{"compound": "hydroxylated α-Al2O3(0001), with 15.3 bridging OH per nm²", "system": "surface O atom (bonded to Al, and to Mo of the adsorbate; 0.6 Å above the adsorbate-free surface's top heavy atom) beside the adsorbed product of the step O-H* + MoF6 → O-MoF5* + HF, coverage 0.73 per nm²", "method": "r2SCAN ΔSCF on r2SCAN+rVV10 geometries", "remark": "its lab check passed, but had no case like this; the product may have lower forms", "initial-state part of BE(O 1s) − BE(substrate O 1s) [eV]": 2.68}
{"compound": "Lu-doped InGaZnO4 (R3m, 6.25% of Zn sites, 7.7×10²⁰ cm⁻³)", "system": "crystal with Ga and Zn in separate layers, periodic array of neutral dopants, at the undoped r2SCAN lattice, no spin-orbit coupling", "method": "r²SCAN", "remark": "the same calculation in HSE06 missed its lab check", "optical band gap widening of the undoped host with the same number of electrons in the rigid-band model [eV]": 1.005, "optical effective mass of the undoped host in the rigid-band approximation at the same electron concentration [m₀]": 0.391, "unscreened plasma energy of the undoped host in the rigid-band approximation at the same electron concentration [eV]": 1.64}
{"compound": "SiO2 (amorphous)", "system": "one N2 molecule, at one cell's lowest site, centred 3.1 Å from the nearest atom of the undisturbed glass, closest contact N to O 3.07 Å", "method": "r2SCAN+rVV10", "remark": "not checked against measurements; a learned potential made the glass", "energy of solution from the gas phase (negative if energetically favourable) [eV]": -0.28, "zero-point energy correction to the solution energy [eV]": 0.03}
{"compound": "gas-phase reaction CH3C(O)NCH2 → CH2NCO + CH3", "method": "RPBE//PBE0-D3(BJ)", "enthalpy of reaction at 298 K [kJ mol⁻¹]": 237.1}
{"compound": "CHBr2⁻ + Br dissociation channel of electron attachment to an isolated CHBr3 molecule", "method": "CCSD(T)//ωB97X-D3(BJ)", "remark": "not checked against measurements", "0 K thermochemical threshold energy [eV]": 0.79}
{"compound": "bare Rh(111) surface", "system": "N atom (in C6H14NSi; bonded to 2 C and Si) of reacted SiH3(NiPr2) (split into C6H14NSi (on Rh) and 3 × H (on Rh)), coverage 1.01 per nm²", "method": "RPBE ΔSCF on r2SCAN+rVV10 geometries", "remark": "not checked against measurements; other products may be lower", "ΔBE(N 1s) vs. N bonded to 2 C and Si in SiH3(NiPr2)(g) (adsorbate-free surface work function added) [eV]": -0.73}
{"compound": "tetragonal SrTiO3", "space_group": "I4/mcm", "system": "complex formed by an interstitial H atom and a Sr vacancy (H_i–V_Sr), charge 0, spin 1/2, about C1 symmetry, nucleus: Sr with 12 O at 2.56 to 2.93 Å, 2.93 Å from the atom with the most spin", "method": "DD-PBE0 on HSE06 geometries", "remark": "this charge is never the stable one; some of the distortion may be the host's own; the isotropic part lacks core polarization", "isotropic HFC of ⁸⁷Sr [MHz]": 3.75, "axial part (A∥ − A_iso)/2 of the ⁸⁷Sr hyperfine interaction [MHz]": -0.15}
{"compound": "an adlayer of atomic Si on Ru(10-11)", "system": "0.93 nm² cell", "method": "r2SCAN+rVV10//rev-vdW-DF2", "adsorbate formation energy averaged over the layer, 1.1 nm⁻², with chemical potentials set by SiH4(g) and H2(g) [eV]": -2.22, "adsorbate formation energy averaged over the layer, 4.3 nm⁻², with chemical potentials set by SiH4(g) and H2(g) [eV]": -2.04, "adsorbate formation energy averaged over the layer, 7.6 nm⁻², with chemical potentials set by SiH4(g) and H2(g) [eV]": -1.73, "adsorbate formation energy averaged over the layer, 9.7 nm⁻², with chemical potentials set by SiH4(g) and H2(g) [eV]": -1.52, "adsorbate formation energy averaged over the layer, 11.9 nm⁻², with chemical potentials set by SiH4(g) and H2(g) [eV]": -1.39, "adsorbate formation energy averaged over the layer, 15.1 nm⁻², with chemical potentials set by SiH4(g) and H2(g) [eV]": -1.27}